| Crystal | Space group | Method | D(E) averaged from about 0.2 eV below to about 0.2 eV above E_F [states/eV per atom] |
|---|---|---|---|
| C3TaTi2W3 | P3m1, No. 156 | DFT-PBEsol | 0.444 |